Q: What does HSE06 give for a Si vacancy with added 2 H near the interface of SiO2 on Si0.75Ge0.25(001) strained to Si (3.5 Å into the Si0.75Ge0.25 from interface 1) (remark: one site in one model; this method missed its lab check)?
A: The transition level above valence band of Si0.75Ge0.25 (0/-1) is 0.65 eV.

Task: estimate the r2SCAN result for a Si vacancy near the interface of coherently strained Si0.75Ge0.25 on a Si(001) substrate (within Si0.75Ge0.25, 3.4 Å from interface no. 1) (remark: one site in one model; a nearby site is lower; a lower state of another sort isn't counted; the same calculation in HSE06 missed its lab check).
Answer: transition level above valence band of Si0.75Ge0.25 (0/-2) 0.17 eV

Q: What does HISS give for interstitial Ge near the interface of HfO2/SiO2 on Si0.75Ge0.25(001) strained to Si (7.0 Å into the Si0.75Ge0.25 from interface 4, the lower (001) face of Si0.75Ge0.25 against SiO2, bonded to 2 Ge + 4 Si at charge +2, bonded to 3 Si at charge -2) (remark: one site in one model; one charge is only metastable; not converged with the cell's size; the same calculation in HSE06 missed its lab check)?
A: The transition level above valence band of Si0.75Ge0.25 (-1/-2) is 1.43 eV.